When In2AlGaN3As (Cm, no. 8) is calculated with PBEsol, the DOS near EF (about ±0.2 eV) is 0.115 states/eV per atom. When TiTa2Si6 (C222, no. 21) (-2% uniaxial deformation along [010]) is calculated with PBEsol, the DOS near EF (about ±0.2 eV) is 0.230 states/eV per atom, the energy difference ΔE with respect to the unstrained lattice is 6.751 meV/atom and the σ (uniaxial, tension positive) is -7.720 GPa. When ordered PtSi0.5Ge0.5 (Pmc21, no. 26) (+0.75% uniaxial deformation along [100]) is calculated with PBEsol, the DOS near EF (about ±0.2 eV) is 0.232 states/eV per atom. When TaWN2 (P3m1) (+1% uniaxial strain along [0001]) is calculated with LDA, the DOS near EF (about ±0.2 eV) is 0.755 states/eV per atom, the ⟨vF⟩ is 2.753 10⁵ m/s, the energy difference ΔE with respect to the unstrained lattice is 1.334 meV/atom and the σ (uniaxial, tension positive) is 3.157 GPa. When an ultrathin sheet of TaMoSeTe3 is calculated with LDA, the DOS near EF (about ±0.2 eV) is 0.650 states/eV per atom. We ran r²SCAN on Pt6CuAl (P4/mmm, no. 123) and found that its DOS near EF (about ±0.2 eV) is 0.860 states/eV per atom. We ran LDA on PtGe (R-3m, no. 166) (remark: doubtful) and found that its DOS near EF (about ±0.2 eV) is 0.464 states/eV per atom. When LaVO3 (R-3c, no. 167) is calculated with PBEsol, the DOS near EF (about ±0.2 eV) is 0.561 states/eV per atom, the electron spin polarization in an energy window around EF is 96.37 % and the largest atomic spin magnetic moment is 1.669 Bohr magnetons. Measurements on LaVO3 (phase not stated) find an ordered moment of 1.31 μB (for V, 4.2 K). When Lu3Sc5Se (P-62m, no. 189) (lattice parameters set to Lu3Sc5Te values) is calculated with r2SCAN+SOC, the DOS near EF (about ±0.2 eV) is 1.097 states/eV per atom. We ran PBE on KLaTiNbO6 (F-43m, no. 216) and found that its DOS near EF (about ±0.2 eV) is 0.215 states/eV per atom. We ran PBE on RuCuAl2 (P4/mmm, no. 123) and found that its DOS near EF (about ±0.2 eV) is 0.310 states/eV per atom, its ⟨vF⟩ is 6.467 10⁵ m/s, its Voigt–Reuss–Hill shear modulus is 82.56 GPa, its modulus of elasticity (Hill average) is 210.5 GPa, its elastic stiffness coefficient c11 is 244.9 GPa and its elastic stiffness coefficient c12 is 112.7 GPa. We ran PBE on MoHfS4 (Cmmm, no. 65) and found that its DOS near EF (about ±0.2 eV) is 0.788 states/eV per atom. When Pb3GeSn2 (I-4m2) (at 3 GPa) is calculated with r2SCAN+rVV10, the DOS near EF (about ±0.2 eV) is 0.134 states/eV per atom. When TiRh (P4/mmm) (+2.4% biaxial strain in the (001) plane) is calculated with r²SCAN, the DOS near EF (about ±0.2 eV) is 1.216 states/eV per atom, the ⟨vF⟩ is 3.619 10⁵ m/s and the average in-plane stress (tensile positive) is 2.670 GPa. We ran PBE on ZrNbO4 (P4/mmm, no. 123) (+2.4% uniaxial deformation along [001]) and found that its DOS near EF (about ±0.2 eV) is 0.777 states/eV per atom, its energy difference ΔE with respect to the unstrained lattice is 8.114 meV/atom and its σ (uniaxial, tension positive) is 10.13 GPa. We ran r²SCAN on NbMoCSi (Pmm2, no. 25) and found that its DOS near EF (about ±0.2 eV) is 0.461 states/eV per atom and its ⟨vF⟩ is 3.983 10⁵ m/s.